Simulation summary

Crystal & Symmetry & Case & Theory & Remark & Result \\
\hline
pristine Mo(110) & - & C atom (in C12H11Mo; bonded to H and 2 C, and to Mo of the surface) of reacted Mo(C6H6)2 (split into C12H11Mo (on Mo) and H (on Mo)), areal coverage of 0.89 per square nanometer & r2SCAN ΔSCF on r2SCAN+rVV10 geometries & not checked against measurements; other products may be lower & core-level C 1s binding-energy shift (relative to C bonded to H, 2 C and Mo in gaseous Mo(C6H6)2, after adding the adsorbate-free surface's work function) -1.26 eV; initial-state part of the C 1s shift (relative to C bonded to H, 2 C and Mo in gaseous Mo(C6H6)2, after adding the adsorbate-free surface's work function) 1.35 eV; final-state (screening) part of the C 1s shift (relative to C bonded to H, 2 C and Mo in gaseous Mo(C6H6)2, after adding the adsorbate-free surface's work function) -2.61 eV \\
hexagonal PtLi & No. 187 & - & RPBE & not checked against measurements & electron-phonon coupling constant λ 0.207; transport electron-phonon coupling constant λ_tr (along a) 0.204; transport electron-phonon coupling constant λ_tr (along c) 0.118; logarithmic average phonon energy ω_log 14.3 meV \\
shorted metal-ferroelectric-metal structure of Pca2_1 Hf$_{0.5}$Zr$_{0.5}$O$_{2}$(111) with Ru(0001) as top and bottom electrodes & - & 6 cation planes thick, ordered alloy, hcp Ru strained to fit the film, abrupt single-domain model, polarization counted from cubic fluorite, with 1/2 H added for each outermost cation at its top interface, polarized away from the top interface, planes counted from the interface that the polarization points away from & r2SCAN+rVV10 & not checked against measurements & out-of-plane polar cation-anion offset in cation plane 1 0.18 Å; out-of-plane polar cation-anion offset in cation plane 2 0.19 Å; out-of-plane polar cation-anion offset in cation plane 3 0.18 Å; out-of-plane polar cation-anion offset in cation plane 4 0.18 Å; out-of-plane polar cation-anion offset in cation plane 5 0.17 Å; out-of-plane polar cation-anion offset in cation plane 6 0.22 Å \\
zinc-blende SiC & - & N$_\text{C}$-Vac$_\text{C}$ complex, lowest formation energy configuration for each q & HSE06 & not checked against measurements & change in formation energy at a hydrostatic volume change of -1.5% (charge +1, Fermi level at the valence band top) -120 meV; change in formation energy at a hydrostatic volume change of +1.5% (charge +1, Fermi level at the valence band top) 106 meV; change in formation energy at -2% biaxial strain in the (001) plane in the most favourable orientation (charge +1, Fermi level at the valence band top) -711 meV; change in formation energy at +2% biaxial strain in the (001) plane in the most favourable orientation (charge +1, Fermi level at the valence band top) 78 meV; change in formation energy at -1% strain under uniaxial stress along [110] in the most favourable orientation (charge +1, Fermi level at the valence band top) -136 meV; change in formation energy at +1% strain under uniaxial stress along [110] in the most favourable orientation (charge +1, Fermi level at the valence band top) 2 meV \\
β-Si$_{3}$N$_{4}$(0001) (NH$_{2}$: 6.0 nm⁻², NH: 6.0 nm⁻²) & - & band of the N-H stretch of hydrogen-bonded NH2 bonded to two Si (the higher in wavenumber of 2 such; one mode per cell) at the reacting site after the step N-H* + MoF6 → N-MoF5* + HF, cell area 1.5 nm² & PBEsol & not checked against measurements; the product may have lower forms & infrared intensity (per cell, field normal to the surface) 180 km/mol \\
orthorhombic Si$_{2}$N$_{2}$O & No. 36 & Vac$_\text{Si}$ center, charge +1, spin 1/2, about C1 symmetry, nucleus: Si with 1 O at 1.62 Å and 3 N at 1.71 to 1.74 Å, 3.49 Å from the atom with the most spin & PBEsol on HSE06 geometries & the state is in doubt & net spin on the atom (in its Voronoi cell) 0.002 electrons \\
[CrO$_{3}$(O$_{2}$)]2− in water & - & tetrahedral, singlet, ligand bound by 1 O; ligand, in any protonation state: peroxide & ωB97M-V/SMD//B3LYP-D4 with no outer waters & - & intrinsic atomic orbital charge on Cr 1.39 e; intrinsic atomic orbital charge on the O2 ligand -1.18 e; mean intrinsic atomic orbital charge per oxo ligand -0.74 e \\
CaZn11 & I41/amd & r2SCAN structure & PBEsol & - & product ρλ of resistivity and mean free path (constant mean free path, along a) 21.4 ×10⁻¹⁶ Ω m²; product ρλ of resistivity and mean free path (constant mean free path, along c) 25.4 ×10⁻¹⁶ Ω m²; product ρλ of resistivity and mean free path (constant mean free path, from the conductivity's mean over directions) 22.6 ×10⁻¹⁶ Ω m² \\
CaF2 & Fm-3m & interstitial Ti & HSE06 & - & distance from the Ti atom to its nearest neighbour, F (charge +2) 2.19 Å; distance from the Ti atom to its nearest neighbour, F (charge +1) 2.27 Å; distance from the Ti atom to its nearest neighbour, F (charge 0) 2.32 Å \\
the aqueous equilibrium [Ge(OH)6]²⁻ + C6H8O7 ⇌ [Ge(C6H4O7)(OH)2(H2O)]²⁻ + 3 H2O & - & ligand, in any protonation state: citrate & ωB97M-V/SMD//B3LYP-D4 with no outer waters & not checked against measurements, and ωB97M-V/SMD's mean absolute error on binding constants is 8.1 log units & log10 of the equilibrium constant at 25 °C 26.7; standard Gibbs energy of reaction at 25 °C -152.2 kJ/mol \\
short-circuited TiN(111)/Pca2_1-Hf$_{0.5}$Zr$_{0.5}$O$_{2}$(001)/TiN(111) heterostructure with each electrode terminated by its Ti plane & - & 8 cation planes thick, ordered alloy, rock-salt TiN strained to fit the film, abrupt single-domain model, polarization counted from cubic fluorite, with 1/2 O removed for each outermost cation at its top interface, polarized away from the top interface, planes counted from the interface that the polarization points away from & r2SCAN+rVV10 & not checked against measurements; the film became distorted at an interface & mean cation Bader charge in cation plane 7 2.54 e; mean cation Bader charge in cation plane 8 1.97 e \\
gas-phase dissociative electron attachment e⁻ + RhCp(NCMe) → Rh(NCMe) + Cp⁻ & - & NCMe: acetonitrile & r2SCAN-D4//ωB97X-D3(BJ) & not checked against measurements & thermochemical threshold energy at 0 K 1.45 eV \\